Compound; Space group; System; Method; Remark; Result
rhombohedral tantalum(IV) sulfide; R-3m, rhombohedral; substitutional manganese impurity at the tantalum site, 1/8 substitution; rVV10; doubtful; total spin moment per cell 1.502 μ_B
monoclinic magnesium metavanadate; C2/m, monoclinic; substitutional zinc impurity at the vanadium site, 1/6 substitution; GGA-PBEsol; doubtful: the run may have ended in a false, metastable or unconverged electronic or spin state; "total spin moment per cell 3 μ_B; max. atomic spin moment ms 1.206 μ_B"
triclinic KSnH; P-1, triclinic; substitutional indium impurity at the tin site, 1/12 substitution; r²SCAN; -; "total spin moment per cell 1 μ_B; max. atomic spin moment ms 0.018 μ_B"
orthorhombic K2As3; Fmmm, orthorhombic; neutral missing arsenic atom (site 1 of 2), calculated in a cell of 30 atoms; GGA-PBEsol; -; "total spin moment per cell 1.032 μ_B; max. atomic spin moment ms 0.135 μ_B"
β-yttrium pyrosilicate; C2/m, monoclinic; substitutional boron impurity at the silicon site, 1/6 substitution; PBEsol+U; -; "total spin moment per cell 1 μ_B; max. atomic spin moment ms 0.529 μ_B"
monoclinic K2TaNbO6; Cm, monoclinic; substitutional titanium impurity at the niobium site, 1/4 substitution; HSE06; doubtful; total spin moment per cell 1 μ_B
LiHAlPO5; P-1; neutral Li-on-Al antisite (site 1 of 2), 36-atom cell; r²SCAN; -; "total spin moment per cell 2 μ_B; max. atomic spin moment ms 0.233 μ_B"
FeCl4; Cmmm; neutral Fe interstitial, 30-atom cell; r²SCAN+rVV10; doubtful: the moment doesn't fit the electron count, so bands are partly filled on this k-mesh; "total spin moment per cell 4.862 μ_B; max. atomic spin moment ms 3.978 μ_B"